First-principles data

| crystal | symmetry | functional | bulk modulus [GPa] |
|---|---|---|---|
| InHg2AgTe4 | I-42m | DFT (PBEsol) | 43 |